compound & symmetry & method & shear modulus [GPa] & Young's modulus [GPa] \\
\hline
Ta$_4$Nb$_4$W & I4/mmm & DFT (r2SCAN) & 56 & 152 \\